Calculated properties

Al2 As1 Ga1 Sb2 (P1, triclinic), neutral aluminum self-interstitial, relative to the pure elements, supercell of 24 atoms / PBE+D4 (remark: doubtful: it includes the strain energy of another functional's geometry) / energy of formation 1.44 eV
Bi1 Sb1 Te3, neutral vacancy on the tellurium sublattice (next to 1 Bi and 2 Sb) in a sheet, relative to the pure elements, supercell of 20 atoms / PBEsol / energy of formation 1.33 eV
ordered Hf0.25Ti0.75O2 (Immm, orthorhombic), neutral vacancy on the titanium sublattice (site 1 of 2), relative to the pure elements, supercell of 36 atoms / rSCAN (remark: doubtful: it includes the strain energy of another functional's geometry) / energy of formation 16.62 eV
ordered Ge0.25Si0.75O2 (P2/m, monoclinic), neutral vacancy on the germanium sublattice, relative to the pure elements, supercell of 72 atoms / BLYP (remark: doubtful: it includes the strain energy of another functional's geometry) / energy of formation 9.43 eV
Al1 N2 O1 Ta1 (Cc, monoclinic), neutral oxygen self-interstitial, relative to the pure elements, supercell of 40 atoms / r²SCAN (remark: doubtful: it includes the strain energy of another functional's geometry) / energy of formation -0.30 eV
GeSb2S4, neutral S-on-Sb antisite (site 2 of 2) in a sheet, 28-atom cell, from the pure elements / rev-vdW-DF2 / energy of formation 0.85 eV
Al1 As3 Ga2 (P2_1, monoclinic), neutral vacancy on the gallium sublattice (site 1 of 2), relative to the pure elements, supercell of 24 atoms / vdW-DF-cx (remark: doubtful: it includes the strain energy of another functional's geometry) / energy of formation 3.09 eV
RuPdSi4 (R-3m), neutral Si vacancy (4-fold site), 24-atom cell, from the pure elements / r²SCAN / energy of formation 0.88 eV
CuAu-I ordered In0.5Ga0.5As, neutral indium antisite on the gallium site, relative to the pure elements, supercell of 32 atoms / PBEsol / energy of formation 0.18 eV
Ge2 Pb1 Si1 (Pmn2_1, orthorhombic), neutral vacancy on the germanium sublattice (next to 1 Pb and 3 Si), relative to the pure elements, supercell of 32 atoms / PBE / energy of formation 1.30 eV
ordered MgS0.5Se0.5 (I-4m2, tetragonal), neutral magnesium self-interstitial, relative to the pure elements, supercell of 32 atoms / MACE-MPA-0 (machine-learned potential) / energy of formation 1.78 eV
Al3 Au1 La1 (I4mm, tetragonal), neutral vacancy on the gold sublattice, relative to the pure elements, supercell of 25 atoms / PET-OMAD-S (machine-learned potential) / energy of formation 2.25 eV
Ca3 Ge1 O1 (Imma, orthorhombic), neutral vacancy on the oxygen sublattice, relative to the pure elements, supercell of 30 atoms / r²SCAN / energy of formation 7.30 eV
Al7 Cu1 (R-3m, rhombohedral), neutral vacancy on the aluminum sublattice (site 3 of 4), Al-rich case, periodic cell with 32 atoms / MACE-MPA-0 (machine-learned potential) / energy of formation 0.73 eV
Mo2 S8 V1 W1 (Cm, monoclinic), neutral vacancy on the molybdenum sublattice (site 1 of 2), relative to the pure elements, supercell of 24 atoms / SevenNet-l3i5 (machine-learned potential) (remark: doubtful: it includes the strain energy of another functional's geometry) / energy of formation 4.81 eV
GeSi9C4 (Cm), neutral Si interstitial, 42-atom cell, from the pure elements / LDA (remark: doubtful: it includes the strain energy of another functional's geometry) / energy of formation 3.38 eV
Fe1 Ni1 Si4 (R-3m, rhombohedral), neutral silicon antisite on the nickel site, relative to the pure elements, supercell of 24 atoms / PBE / energy of formation 2.20 eV
alpha-MgSO4, neutral vacancy on the oxygen sublattice (3-fold site), relative to the pure elements, supercell of 36 atoms / LDA (remark: doubtful: it includes the strain energy of another functional's geometry) / energy of formation 3.96 eV
I2 Te2 Th1 (C2/m, monoclinic), neutral vacancy on the tellurium sublattice (site 2 of 2), relative to the pure elements, supercell of 30 atoms / MACE-MPA-0+D3(BJ) (machine-learned potential) / energy of formation 0.77 eV
Al1 As3 In2 (Cm, monoclinic), neutral copper interstitial defect, relative to the pure elements, supercell of 30 atoms / PBE (remark: doubtful) / energy of formation 1.27 eV
SnGe3Se2Te2 (Pm), neutral Te-on-Se antisite (3-fold site), 32-atom cell, from the pure elements / RPBE (remark: doubtful: it includes the strain energy of another functional's geometry) / energy of formation 0.49 eV
2H-SiC, neutral carbon antisite on the silicon site, C-rich case, periodic cell with 48 atoms / r²SCAN / energy of formation 3.13 eV
Hf1 N2 W1 (P-6m2, hexagonal), neutral vacancy on the nitrogen sublattice, relative to the pure elements, supercell of 36 atoms / MACE-MPA-0 (machine-learned potential) / energy of formation 2.03 eV
ZrTiO4 (I-4m2), neutral Zr vacancy, under -1% of biaxial strain in the (001) plane, 30-atom cell, from the pure elements / PBEsol / energy of formation 16.37 eV
Cs1 O2 (I4/mmm, tetragonal), neutral oxygen self-interstitial, Cs-rich chemical potentials, 24 atoms per supercell, biaxial ε∥ = -2% in (001) / MACE-MPA-0 (machine-learned potential) / energy of formation 1.76 eV
cubic SrTiO3 (Pm-3m), neutral O interstitial, 40-atom cell, from the pure elements / PBE / energy of formation 3.87 eV
Al2 B1 Ga1 N4 (Pm, monoclinic), neutral vacancy on the gallium sublattice, relative to the pure elements, supercell of 32 atoms / LDA (remark: doubtful: it includes the strain energy of another functional's geometry) / energy of formation 6.93 eV
spinel MgGa2O4, neutral oxygen self-interstitial, relative to the pure elements, supercell of 28 atoms / r²SCAN+D3(BJ) (remark: doubtful: it includes the strain energy of another functional's geometry) / energy of formation 2.10 eV
Nb3 Sb1 (Pm-3n, cubic), neutral vacancy on the niobium sublattice, Nb-rich case, periodic cell with 32 atoms / r²SCAN / energy of formation 2.58 eV
Al3PAs2 (P3m1), neutral P-on-Al antisite (next to 3 As and 1 P), under +1.2% of biaxial strain in the (0001) plane ({111} on the underlying cubic axes), 24-atom cell, from the pure elements / PBE+D3 (remark: doubtful: it includes the strain energy of another functional's geometry) / energy of formation 2.48 eV
Al2 N4 Nb1 O2 Ta1 (P1, triclinic), neutral vacancy on the aluminum sublattice (site 1 of 2), relative to the pure elements, supercell of 30 atoms / PBEsol (remark: doubtful: it includes the strain energy of another functional's geometry) / energy of formation 10.68 eV
Cd1 Hg1 S4 Zn2 (P3m1, trigonal), neutral cadmium antisite on the mercury site, relative to the pure elements, supercell of 32 atoms / PET-MAD-S 1.6 (machine-learned potential) / energy of formation -1.24 eV